crystal & symmetry & method & mean electron effective mass [electron masses] & observed \\
\hline
cinnabar-type mercury selenide & #154 & HSE06+D3(BJ) & 0.47 & HgSe (zinc blende, F-43m): electron mass 0.03 m_e \\